Simulation summary

| compound | case | theory | remark | result |
|---|---|---|---|---|
| dried amorphous SiO2, with strained, exposed Si and 1.4 free OH per nm² | C atom (in C7H5CoO2; bonded to H, 2 C and Co; one of 5 alike) of reacted CoCp(CO)2 (inserted into a surface Si-O bond), coverage 0.69 per nm² | HSE06 ΔSCF on r2SCAN+rVV10 geometries | not checked against measurements; one small patch, and a learned potential made the glass; the surface is metastable, as it has a lower form; other products may be lower | core-level C 1s binding-energy shift (relative to C bonded to H, 2 C and Co in gaseous CoCp(CO)2) 0.31 eV |
| bare amorphous InGaZnO4 | C atom (in C5H5; bonded to H and 2 C, and to In of the surface) of reacted MgCp2 (split into C5H5Mg (on O and Zn) and C5H5 (on In)), coverage 0.86 per nm² | HSE06 ΔSCF on r2SCAN+rVV10 geometries | not checked against measurements; one small patch, and a learned potential made the glass; other products may be lower | C 1s binding energy shift relative to C bonded to H, 2 C and Mg in gas-phase MgCp2 -0.14 eV |